First-principles data

When amorphous hafnium lutetium aluminum oxynitride (Lu/(Hf+Lu+Al) = 0.12, Al/(Hf+Lu+Al) = 0.05, N/(N+O) = 0.5) is calculated with r2SCAN+rVV10 (remark: a learned potential made the glass; this method failed its lab check; its conductivities tend to be low), the Allen-Feldman thermal conductivity at 300 K is 0.780 W/(m K) and the thermal diffusivity (300 K) is 0.325 mm²/s.
When a-Al0.45Sr0.33Hf0.22O1.45 is calculated with r2SCAN+rVV10 (remark: a learned potential made the glass; this method failed its lab check; its conductivities tend to be low), the Allen-Feldman thermal conductivity at 300 K is 0.704 W/(m K) and the thermal diffusivity (300 K) is 0.326 mm²/s.
When amorphous silicon-boron-hydrogen (77 at.% Si, 18 at.% B and 5 at.% H, 2.435 g/cm3) is calculated with r2SCAN+rVV10 (remark: a learned potential made the glass; this method failed its lab check; its conductivities tend to be low), the Allen-Feldman thermal conductivity at 300 K is 0.732 W/(m K) and the thermal diffusivity (300 K) is 0.383 mm²/s.
We ran r2SCAN+rVV10 on amorphous As49Se51 (remark: a learned potential made the glass; this method failed its lab check; its conductivities tend to be low) and found that its Allen-Feldman thermal conductivity at 300 K is 0.153 W/(m K) and its thermal diffusivity (300 K) is 0.111 mm²/s.
We ran r2SCAN+rVV10 on amorphous Ta40Al31Hf29 oxide (remark: a learned potential made the glass; this method failed its lab check; its conductivities tend to be low) and found that its Allen-Feldman thermal conductivity at 300 K is 0.743 W/(m K) and its thermal diffusivity (300 K) is 0.315 mm²/s.
When a-Hf0.31Nb0.25W0.23Zr0.21O2.35 is calculated with r2SCAN+rVV10 (remark: a learned potential made the glass; the cells have voids; this method failed its lab check; its conductivities tend to be low), the Allen-Feldman thermal conductivity at 300 K is 0.646 W/(m K) and the thermal diffusivity (300 K) is 0.297 mm²/s.
We ran r2SCAN+rVV10 on amorphous silicon zirconium oxynitride (Zr/(Si+Zr) = 0.07, N/(N+O) = 0.62) (remark: a learned potential made the glass; this method failed its lab check; its conductivities tend to be low) and found that its Allen-Feldman thermal conductivity at 300 K is 1.14 W/(m K) and its thermal diffusivity (300 K) is 0.572 mm²/s.
When a-Si0.88Al0.12O1.94 is calculated with r2SCAN+rVV10 (remark: a learned potential made the glass; the cells have voids; this method failed its lab check; its conductivities tend to be low), the Allen-Feldman thermal conductivity at 300 K is 0.939 W/(m K) and the thermal diffusivity (300 K) is 0.551 mm²/s.
When amorphous As24Sb7S69 is calculated with r2SCAN+rVV10 (remark: a learned potential made the glass; this method failed its lab check; its conductivities tend to be low), the Allen-Feldman thermal conductivity at 300 K is 0.172 W/(m K) and the thermal diffusivity (300 K) is 0.123 mm²/s.
We ran r2SCAN+rVV10 on amorphous Ta54Ti36Hf10 oxide (remark: a learned potential made the glass; this method failed its lab check; its conductivities tend to be low) and found that its Allen-Feldman thermal conductivity at 300 K is 0.784 W/(m K) and its thermal diffusivity (300 K) is 0.330 mm²/s.
When amorphous zirconium oxynitride (N/(N+O) = 0.5) is calculated with r2SCAN+rVV10 (remark: a learned potential made the glass; this method failed its lab check; its conductivities tend to be low), the Allen-Feldman thermal conductivity at 300 K is 0.998 W/(m K) and the thermal diffusivity (300 K) is 0.420 mm²/s.
When a-Si-C (38 at.% C, balance Si, 2.280 g/cm3) is calculated with r2SCAN+rVV10 (remark: a learned potential made the glass; this method failed its lab check; its conductivities tend to be low), the Allen-Feldman thermal conductivity at 300 K is 0.783 W/(m K) and the thermal diffusivity (300 K) is 0.455 mm²/s.
When amorphous As50Sn15Sb5Se30 is calculated with r2SCAN+rVV10 (remark: a learned potential made the glass; this method failed its lab check; its conductivities tend to be low), the Allen-Feldman thermal conductivity at 300 K is 0.175 W/(m K) and the thermal diffusivity (300 K) is 0.120 mm²/s.
When a-Al0.39Ta0.31Ti0.3O1.96 is calculated with r2SCAN+rVV10 (remark: a learned potential made the glass; this method failed its lab check; its conductivities tend to be low), the Allen-Feldman thermal conductivity at 300 K is 0.942 W/(m K) and the thermal diffusivity (300 K) is 0.388 mm²/s.
When amorphous Ga12Se53S35 is calculated with r2SCAN+rVV10 (remark: a learned potential made the glass; this method failed its lab check; its conductivities tend to be low), the Allen-Feldman thermal conductivity at 300 K is 0.148 W/(m K) and the thermal diffusivity (300 K) is 0.107 mm²/s.
When a-Ti0.51Bi0.4Nb0.09O1.85 is calculated with r2SCAN+rVV10 (remark: a learned potential made the glass; this method failed its lab check; its conductivities tend to be low), the Allen-Feldman thermal conductivity at 300 K is 0.786 W/(m K) and the thermal diffusivity (300 K) is 0.330 mm²/s.
When a-Hf0.78W0.22O2.22 is calculated with r2SCAN+rVV10 (remark: a learned potential made the glass; this method failed its lab check; its conductivities tend to be low), the Allen-Feldman thermal conductivity at 300 K is 0.675 W/(m K) and the thermal diffusivity (300 K) is 0.292 mm²/s.
When a-Hf0.63Y0.27Si0.1O1.86 is calculated with r2SCAN+rVV10 (remark: a learned potential made the glass; this method failed its lab check; its conductivities tend to be low), the Allen-Feldman thermal conductivity at 300 K is 0.801 W/(m K) and the thermal diffusivity (300 K) is 0.327 mm²/s.
When a-Sn0.76Mg0.19Ga0.05O1.79 is calculated with r2SCAN+rVV10 (remark: a learned potential made the glass; this method failed its lab check; its conductivities tend to be low), the Allen-Feldman thermal conductivity at 300 K is 0.836 W/(m K) and the thermal diffusivity (300 K) is 0.336 mm²/s.
When amorphous silicon calcium oxynitride (Ca/(Si+Ca) = 0.28, N/(N+O) = 0.32) is calculated with r2SCAN+rVV10 (remark: a learned potential made the glass; this method failed its lab check; its conductivities tend to be low), the Allen-Feldman thermal conductivity at 300 K is 0.921 W/(m K) and the thermal diffusivity (300 K) is 0.469 mm²/s.
When a-In0.81Mg0.19O1.41 is calculated with r2SCAN+rVV10 (remark: a learned potential made the glass; this method failed its lab check; its conductivities tend to be low), the Allen-Feldman thermal conductivity at 300 K is 0.803 W/(m K) and the thermal diffusivity (300 K) is 0.318 mm²/s.
We ran r2SCAN+rVV10 on a-Se0.78As0.16Te0.06 (remark: a learned potential made the glass; this method failed its lab check; its conductivities tend to be low) and found that its Allen-Feldman thermal conductivity at 300 K is 0.134 W/(m K) and its thermal diffusivity (300 K) is 0.103 mm²/s.
We ran r2SCAN+rVV10 on amorphous silicon-carbon-hydrogen (36 at.% Si, 43 at.% C and 21 at.% H, 2.476 g/cm3) (remark: a learned potential made the glass; this method failed its lab check; its conductivities tend to be low) and found that its Allen-Feldman thermal conductivity at 300 K is 1.14 W/(m K) and its thermal diffusivity (300 K) is 0.569 mm²/s.
We ran r2SCAN+rVV10 on a-In0.78Ga0.13Hf0.09O1.54 (remark: a learned potential made the glass; this method failed its lab check; its conductivities tend to be low) and found that its Allen-Feldman thermal conductivity at 300 K is 0.786 W/(m K) and its thermal diffusivity (300 K) is 0.314 mm²/s.